First-principles data

According to HSE06, the (110) face of Mg-V-Rh compound Mg3VRh4 [P4/mmm] (6.5-Å-thick slab) has a DOS near EF (about ±0.2 eV) of 0.402 states/eV per atom, a near-EF spin polarization of -11.18 % and a maximum atom-resolved spin moment of 2.007 μB.

At the r2SCAN+D3(BJ) level, Bi1 Sb3 Se2 Te4 [Pm] shows a heat of formation of -0.23 eV/atom.

According to HSE06, the (100) surface of Sc4AsS3 [I4/mmm] (13.1 Å film) (remark: doubtful) has a DOS near EF (about ±0.2 eV) of 0.448 states/eV per atom.

At the MACE-MPA-0 (machine-learned potential) level, Ba2Hf2ZrO8 (barium hafnium zirconium oxide) [C2/m] shows a V/N of 16.9 Å^3/atom.

At the HSE06 level, Se substituting for S (next to 1 Cd and 3 Mo) in Mo6CdS8 [R-3] (1 in 16) shows a substitutional energy of 0.50 eV.

At the PET-OMat-S (machine-learned potential) level, Pb5 S1 Se2 Te2 [I4mm] (remark: without LO-TO splitting) shows a highest phonon wavenumber at q = 0 (without LO–TO splitting) of 191 cm⁻¹.

According to PBEsol, a neutral indium-site vacancy (V_In) (site 3 of 3) in In3GaAl3N7 (indium gallium aluminum nitride) [R3m] (periodic cell with 42 atoms) has a theoretical energy separation between the highest filled and lowest empty states of 0.000 eV.

At the LDA level, germanium substituting for carbon (Ge_C) (next to 3 Nb and 3 Ta) in VNb2TaC4 (vanadium niobium tantalum carbide) [R-3m] (1/16 substitution) shows a DOS near EF (about ±0.4 eV) of 0.418 states/eV per atom.

At the LDA level, the (110) face of Ta-Mo compound Ta2Mo [I4/mmm] (4.5-Å-thick slab) shows a theoretical band-gap energy of 0.00 eV.

At the HSEsol level, the (100) face of Mg1 S2 Se1 Zn2 [Imm2] (11.7-Å-thick slab) shows a theoretical smallest valence-to-conduction band gap at the same k-point of 3.281 eV.

At the r2SCAN level, a 2D sheet of Sb1 Se3 Si1 shows an EA of 4.21 eV.

At the MACE-MPA-0+D3(BJ) (machine-learned potential) level, the (010) face of Ba5Bi2O2 (barium bismuth oxide) [C2/m] (5.5-Å-thick slab) shows a γ_surf of 0.40 J/m2.

According to r2SCAN, ruthenium substituting for iron (Ru_Fe) in C1 Fe2 Sn2 Y2 [C2/m] (1/8 substitution) has a DOS near EF (about ±0.4 eV) of 0.545 states/eV per atom.

At the r2SCAN+rVV10 level, the (100) face of Hf-Ni-Ga-Bi compound Hf2Ni2GaBi [I-42d] (8.5-Å-thick slab) shows an EA of 4.09 eV.

According to r2SCAN, antimony substituting for iron (Sb_Fe) (next to 8 Fe) in Fe11Si5 (iron silicide) [Pm-3m] (1/22 substitution) has a DOS near EF (about ±0.4 eV) of 0.569 states/eV per atom, a near-EF spin polarization of 28.51 %, a net spin magnetic moment per cell of 21.78 μB and a maximum atom-resolved spin moment of 2.919 μB.

According to r2SCAN, the (010) face of C1 Ge6 Si1 [Cm] (3.8-Å-thick slab) has a γ_surf of 0.72 J/m2.